Q: What does HSE06 give for Mg₂NaKGe₄O₁₀F₂ in C2/m?
A: The mean electron effective mass is 0.44 m_e.

Q: What does PBEsol give for SrBaI₃Cl in R3m?
A: The mean electron effective mass is 0.63 m_e.